DFT results

Bi4Se5S (C2/m)
functional: r2SCAN with spin–orbit coupling
remark: The undoped crystal's own electrons and holes change the coefficient by 10 μV/K or more up to 10²⁰ per cm³ at 300 K, up to 10²¹ at 600 K and up to 10²¹ at 900 K, and the second set's often at heavier doping and lower temperature too. Those values, of which some even have their sign reversed, hang on the overlap, and on giving electrons and holes the same relaxation time. r2SCAN can close a real gap. HSE06 gives these bands a gap of 0.07 eV
σ/τ (undoped, 300 K): 4.2 ×10¹⁸ per Ω m s
σ/τ (undoped, 600 K): 9.7 ×10¹⁸ per Ω m s
σ/τ (undoped, 900 K): 17 ×10¹⁸ per Ω m s

double perovskite WMgGdNaO6
functional: HSE06
ε_inf: 3.82
RI: 1.96
birefringence δ: 0.060
reflectance R (hν < E_g): 0.104
electronic polarizability volume: 13.4 Å³ per formula unit